Simulation summary

Task: estimate the DFT-r2SCAN result for InHfZr4N4 (space group Cm).
Answer: D(E) averaged from about 0.4 eV below to about 0.4 eV above EF 0.472 states/eV per atom and excess enthalpy over a mechanical mixture of C2/m InHf5N4 and C2/m InZr5N4 -8.869 meV per atom

Task: estimate the DFT-HSE06 result for V_{Pd}^0 (site 3 of 3) in SnPd5Mg6 (space group C2/m) (vs. pure elements, 24 atoms/cell) (remark: doubtful: it includes the strain energy of another functional's geometry).
Answer: ΔEf 1.69 eV

Q: What does DFT-PBEsol give for a (100)-oriented PrKTe4 surface (space group P4/nbm) (10.2 Å thick layer) (remark: doubtful: differences from other cells or methods may come from unequal k-meshes, smearings or other settings)?
A: The degree of spin polarisation around EF is 99.38 %.

Q: What does DFT-PBEsol give for Zn6S3Se2Te (space group Cm)?
A: The calculated largest eigenvalue gap in the neighborhood of the Fermi level is 0.995 eV and the calculated electronic gap between occupied and empty levels is 0.995 eV.

Task: estimate the DFT-r2SCAN result for Zn3BeS2Se2 (space group R3m).
Answer: volume per atom 19.8 Å^3/atom

Q: What does PBEsol+DMFT give for a (100)-oriented Ni2DyGe2 surface (space group I4/mmm) (4.0 Å thick layer) (remark: 4f levels left out)?
A: The calculated band gap Eg is 0.00 eV.

Q: What does DFT-HSE06 give for TiNbRh6In4 (space group I4/mmm)?
A: The polycrystalline longitudinal sound velocity is 5.027 km s⁻¹, the S-wave velocity of the polycrystalline material is 2.492 km s⁻¹ and the Debye temperature from elastic constants is 329.1 K.

Task: estimate the DFT (LDA) result for a sheet of NbWSSe3 (space group Pmn21) (1 layer) (remark: doubtful).
Answer: work function φ 5.75 eV

Q: What does WC give for a (100)-oriented PtK2RbO4 surface (space group I-4m2) (12.7 Å thick layer)?
A: The D(E) averaged from about 0.2 eV below to about 0.2 eV above EF is 1.563 states/eV per atom.

Task: estimate the DFT-PBEsol result for AlB2As2Sb (space group P3m1).
Answer: Hill-averaged shear modulus GH 66.68 GPa, Hill-averaged Young's modulus 162.2 GPa, ν_VRH 0.216, polycrystalline longitudinal sound velocity 6.124 km s⁻¹, S-wave velocity of the polycrystalline material 3.686 km s⁻¹ and Debye temperature from elastic constants 462.6 K

Q: What does DFT-r2SCAN give for a neutral Zr-on-Sb antisite (5-fold site) in ZrInSb2 (space group Amm2) (24-atom cell)?
A: The D(E) averaged from about 0.4 eV below to about 0.4 eV above EF is 0.435 states/eV per atom.

Q: What does r2SCAN-L give for Ag substituting for Bi in Zr6BiSb (space group Pm-3) (1 in 4)?
A: The D(E) averaged from about 0.4 eV below to about 0.4 eV above EF is 1.270 states/eV per atom.